DFT results

According to r2SCAN+U, weberite Na2NiGaF7 has a K/μ of 1.82, a v_l of 5.63 km/s, a transverse speed of sound of 3.17 km/s, an average speed of sound of 3.53 km/s, a Debye characteristic temperature of 456 K and a lower limit of lattice thermal conductivity of 1.3 W/mK.

According to r²SCAN, paraelectric LiNbO3 (R-3c, No. 167) has a K/μ of 1.55, a v_l of 8.00 km/s, a transverse speed of sound of 4.71 km/s, an average speed of sound of 5.22 km/s, a Debye characteristic temperature of 707 K and a lower limit of lattice thermal conductivity of 2.0 W/mK. Measurements on LiNbO3 (R3c) find a longitudinal speed of sound of 6.6 km/s (single crystal) and a transverse speed of sound of 3.57 km/s. Measurements on LiNbO3 (hexagonal, R3c) find a Debye temperature of 560 K (single crystal).

According to r²SCAN, MgNi5 (Cmmm, No. 65) (remark: metallic, and in good metals electrons carry most of the heat) has a K/μ of 1.99, a v_l of 5.94 km/s, a transverse speed of sound of 3.26 km/s, an average speed of sound of 3.63 km/s, a Debye characteristic temperature of 481 K and a lower limit of lattice thermal conductivity of 1.4 W/mK.

According to r²SCAN, Mg3Cu (Pnma, No. 62) (remark: metallic, and in good metals electrons carry most of the heat) has a K/μ of 2.10, a v_l of 5.42 km/s, a transverse speed of sound of 2.92 km/s, an average speed of sound of 3.26 km/s, a Debye characteristic temperature of 362 K and a lower limit of lattice thermal conductivity of 0.87 W/mK.

At the r²SCAN level, La2Y3Pt2 (C2/m, No. 12) (remark: metallic, and in good metals electrons carry most of the heat) shows a K/μ of 2.05, a v_l of 3.24 km/s, a transverse speed of sound of 1.76 km/s, an average speed of sound of 1.96 km/s, a Debye characteristic temperature of 191 K and a lower limit of lattice thermal conductivity of 0.40 W/mK.

At the r²SCAN level, Ag2AuSbS4 (Pmn2_1, No. 31) shows a K/μ of 3.75, a v_l of 3.00 km/s, a transverse speed of sound of 1.33 km/s, an average speed of sound of 1.50 km/s, a Debye characteristic temperature of 155 K and a lower limit of lattice thermal conductivity of 0.38 W/mK.

At the r²SCAN level, La8Ir5Pt (I-4, No. 82) (remark: metallic, and in good metals electrons carry most of the heat) shows a K/μ of 3.71, a v_l of 3.05 km/s, a transverse speed of sound of 1.36 km/s, an average speed of sound of 1.54 km/s, a Debye characteristic temperature of 154 K and a lower limit of lattice thermal conductivity of 0.36 W/mK.

According to r2SCAN+U, FeCrTeO6 (P42nm) has a K/μ of 1.96, a v_l of 7.86 km/s, a transverse speed of sound of 4.33 km/s, an average speed of sound of 4.82 km/s, a Debye characteristic temperature of 653 K and a lower limit of lattice thermal conductivity of 1.9 W/mK.

At the r²SCAN level, Cu3SbS4 (Pmn2_1, No. 31) shows a K/μ of 2.44, a v_l of 5.00 km/s, a transverse speed of sound of 2.57 km/s, an average speed of sound of 2.88 km/s, a Debye characteristic temperature of 319 K and a lower limit of lattice thermal conductivity of 0.78 W/mK.

At the r²SCAN level, YCu2GaSi (I4mm, No. 107) (remark: metallic, and in good metals electrons carry most of the heat) shows a K/μ of 1.86, a v_l of 5.51 km/s, a transverse speed of sound of 3.09 km/s, an average speed of sound of 3.43 km/s, a Debye characteristic temperature of 404 K and a lower limit of lattice thermal conductivity of 1.0 W/mK.

According to r²SCAN, La2Ni3Ru (R-3m, No. 166) (remark: metallic, and in good metals electrons carry most of the heat) has a K/μ of 4.59, a v_l of 4.14 km/s, a transverse speed of sound of 1.70 km/s, an average speed of sound of 1.93 km/s, a Debye characteristic temperature of 224 K and a lower limit of lattice thermal conductivity of 0.64 W/mK.

According to r2SCAN+rVV10, Y6AgTe5 (C2/m, No. 12) (remark: metallic, and in good metals electrons carry most of the heat) has a K/μ of 1.78, a v_l of 4.13 km/s, a transverse speed of sound of 2.34 km/s, an average speed of sound of 2.60 km/s, a Debye characteristic temperature of 253 K and a lower limit of lattice thermal conductivity of 0.52 W/mK.

According to r2SCAN+rVV10, C8H9F8N4NiSb (P4/nmm, No. 129) has a K/μ of 4.22, a v_l of 4.60 km/s, a transverse speed of sound of 1.95 km/s, an average speed of sound of 2.21 km/s, a Debye characteristic temperature of 307 K and a lower limit of lattice thermal conductivity of 1.0 W/mK.

According to r²SCAN, Zr4Ru5In (P4/mmm, No. 123) (remark: metallic, and in good metals electrons carry most of the heat) has a K/μ of 2.09, a v_l of 5.70 km/s, a transverse speed of sound of 3.08 km/s, an average speed of sound of 3.44 km/s, a Debye characteristic temperature of 397 K and a lower limit of lattice thermal conductivity of 0.99 W/mK.

At the r2SCAN+rVV10 level, Ca(SCN)2·4H2O (P3_221, No. 154) shows a K/μ of 2.46, a v_l of 4.69 km/s, a transverse speed of sound of 2.41 km/s, an average speed of sound of 2.70 km/s, a Debye characteristic temperature of 354 K and a lower limit of lattice thermal conductivity of 1.0 W/mK.

According to r²SCAN, TaPdB (Cmcm, No. 63) (remark: metallic, and in good metals electrons carry most of the heat) has a K/μ of 1.95, a v_l of 5.71 km/s, a transverse speed of sound of 3.15 km/s, an average speed of sound of 3.51 km/s, a Debye characteristic temperature of 452 K and a lower limit of lattice thermal conductivity of 1.2 W/mK.

At the r²SCAN level, Li4NbO4 (I4/m) (remark: metallic, and in good metals electrons carry most of the heat) shows a K/μ of 1.93, a v_l of 6.50 km/s, a transverse speed of sound of 3.60 km/s, an average speed of sound of 4.01 km/s, a Debye characteristic temperature of 544 K and a lower limit of lattice thermal conductivity of 1.6 W/mK.

According to r²SCAN, Sc3Ni2Ga9 (Immm, No. 71) (remark: metallic, and in good metals electrons carry most of the heat) has a K/μ of 1.64, a v_l of 5.21 km/s, a transverse speed of sound of 3.03 km/s, an average speed of sound of 3.36 km/s, a Debye characteristic temperature of 397 K and a lower limit of lattice thermal conductivity of 0.99 W/mK.

According to r²SCAN, Ca4PdN2 (Cmcm, No. 63) has a K/μ of 1.90, a v_l of 5.60 km/s, a transverse speed of sound of 3.12 km/s, an average speed of sound of 3.47 km/s, a Debye characteristic temperature of 384 K and a lower limit of lattice thermal conductivity of 0.91 W/mK.

At the r²SCAN level, Ca4Ni4Ga (C2/m, No. 12) (remark: metallic, and in good metals electrons carry most of the heat) shows a K/μ of 2.00, a v_l of 4.75 km/s, a transverse speed of sound of 2.60 km/s, an average speed of sound of 2.90 km/s, a Debye characteristic temperature of 317 K and a lower limit of lattice thermal conductivity of 0.75 W/mK.

At the r²SCAN level, ScRhZn2 (Pmmn, No. 59) (remark: metallic, and in good metals electrons carry most of the heat) shows a K/μ of 3.54, a v_l of 4.75 km/s, a transverse speed of sound of 2.15 km/s, an average speed of sound of 2.43 km/s, a Debye characteristic temperature of 292 K and a lower limit of lattice thermal conductivity of 0.82 W/mK.

According to r2SCAN+rVV10, ordered TiTe1.5S0.5 (Pm, No. 6) (remark: metallic, and in good metals electrons carry most of the heat) has a K/μ of 1.51, a v_l of 3.16 km/s, a transverse speed of sound of 1.87 km/s, an average speed of sound of 2.07 km/s, a Debye characteristic temperature of 209 K and a lower limit of lattice thermal conductivity of 0.44 W/mK.

According to r²SCAN, WNi6Pd (P4/mmm, No. 123) (remark: metallic, and in good metals electrons carry most of the heat) has a K/μ of 2.31, a v_l of 5.60 km/s, a transverse speed of sound of 2.93 km/s, an average speed of sound of 3.28 km/s, a Debye characteristic temperature of 431 K and a lower limit of lattice thermal conductivity of 1.2 W/mK.

At the r²SCAN level, Y4Ga2O9 (P2_1/c, No. 14) shows a K/μ of 1.88, a v_l of 6.44 km/s, a transverse speed of sound of 3.59 km/s, an average speed of sound of 4.00 km/s, a Debye characteristic temperature of 495 K and a lower limit of lattice thermal conductivity of 1.3 W/mK.